Crystal	System	Method	Remark	Thermochemical threshold energy at 0 K [eV]
the gas-phase dissociative electron attachment e⁻ + LaF → La⁻ + F	-	CCSD(T)//ωB97X-D3(BJ)	not checked against measurements; an atom's spin-orbit lowering may be too small	6.22
production of OH⁻ plus B(OH)2 by dissociative attachment of a free electron to vapor-phase B(OH)3	-	CCSD(T)//ωB97X-D3(BJ)	not checked against measurements	4.52
Mo(CO)2⁻ + C2H4 channel of dissociative attachment to Mo(C2H4)(CO)2 in the gas phase	-	PBE0-D3(BJ)//ωB97X-D3(BJ)	not checked against measurements	0.72
gas-phase dissociative ionization e⁻ + SiCl2(OMe2) → SiCl(OMe2)⁺ + Cl + 2 e⁻	-	PBE0-D3(BJ)//ωB97X-D3(BJ)	not checked against measurements	10.32
the gas-phase dissociative electron attachment e⁻ + La(OH)3 → La(OH)2 + OH⁻	-	B2GP-PLYP-D3(BJ)//ωB97X-D3(BJ)	not checked against measurements	3.41
gas-phase dissociative ionization e⁻ + SiH2(vinyl) → SiH(vinyl)⁺ + H + 2 e⁻	-	PBE0-D3(BJ)//ωB97X-D3(BJ)	not checked against measurements	10.98
gas-phase dissociative electron attachment e⁻ + SiMe2(OH) → SiMe(OH) + CH3⁻	-	r2SCAN-D4//ωB97X-D3(BJ)	not checked against measurements	2.46
gas-phase dissociative electron attachment e⁻ + PH2Me → PH2⁻ + CH3	-	B2GP-PLYP-D3(BJ)//ωB97X-D3(BJ)	not checked against measurements	1.81
gas-phase ion-pair formation e⁻ + SH(NEt2) → SH⁻ + NEt2⁺ (rearranged) + e⁻	-	r2SCAN-D4//ωB97X-D3(BJ)	not checked against measurements	5.29
gas-phase ion-pair formation e⁻ + InMe(SiMe3) → InMe⁻ + SiMe3⁺ + e⁻	-	B2GP-PLYP-D3(BJ)//ωB97X-D3(BJ)	not checked against measurements	7.14
gas-phase ion-pair formation e⁻ + InMe(nBu) → In(nBu)⁺ + CH3⁻ + e⁻	-	r2SCAN-D4//ωB97X-D3(BJ)	not checked against measurements	7.94
gas-phase ion-pair dissociation e⁻ + NbF2Cl2 → NbFCl2⁺ + F⁻ + e⁻	-	CCSD(T)//ωB97X-D3(BJ)	not checked against measurements	10.40
the gas-phase dissociative ionization e⁻ + AlCl3(SMe2) → AlCl3⁺ + Me2S + 2 e⁻	-	CCSD(T)//ωB97X-D3(BJ)	not checked against measurements	12.77
gas-phase dissociative ionization e⁻ + GeEtCl → GeCl⁺ + C2H5 + 2 e⁻	-	r2SCAN-D4//ωB97X-D3(BJ)	not checked against measurements	9.81
the gas-phase dissociative ionization e⁻ + SiHMe(OEt)2 → SiH(OEt)2⁺ + CH3 + 2 e⁻	-	CCSD(T)//ωB97X-D3(BJ)	not checked against measurements	10.20
gas-phase dissociative ionization e⁻ + MoCpCl(CO) → MoCl(CO)⁺ + Cp + 2 e⁻	-	r2SCAN-D4//ωB97X-D3(BJ)	not checked against measurements	11.84
dissociative electron ionisation of an isolated ReO(OH) molecule giving neutral Re(OH), O⁺ and 2 outgoing electrons	-	CCSD(T)//ωB97X-D3(BJ)	not checked against measurements; some of this molecule's thresholds have a large triples correction	20.18
gas-phase ion-pair dissociation e⁻ + InCl2(NH2) → InCl(NH2)⁺ + Cl⁻ + e⁻	-	PBE0-D3(BJ)//ωB97X-D3(BJ)	not checked against measurements	7.69
gas-phase dissociative electron attachment e⁻ + Nb(NtBu)Br2 → NbBr2 + NtBu⁻	-	r2SCAN-D4//ωB97X-D3(BJ)	not checked against measurements	5.03
gas-phase dissociative ionization e⁻ + BMe(PH3) → BMe + PH3⁺ + 2 e⁻	-	CCSD(T)//ωB97X-D3(BJ)	not checked against measurements; a ground state's spin is unsure	9.82
CBrI2 + F⁻ channel of DEA to gaseous CFBrI2	-	PBE0-D3(BJ)//ωB97X-D3(BJ)	not checked against measurements	0.93
gas-phase ion-pair formation e⁻ + n-C3F7OCH3 → n-C3F7⁻ + OCH3⁺ (rearranged) + e⁻	parent molecule: heptafluoropropyl methyl ether	ωB97M-V//ωB97X-D3(BJ)	not checked against measurements	9.39
gas-phase dissociative ionization e⁻ + CH3CHFCH3 → iPr + F⁺ + 2 e⁻	parent molecule: 2-fluoropropane	r2SCAN-D4//ωB97X-D3(BJ)	-	22.23
gas-phase dissociative electron attachment e⁻ + GaCpMe → GaMe + Cp⁻	-	PBE0-D3(BJ)//ωB97X-D3(BJ)	not checked against measurements	-0.43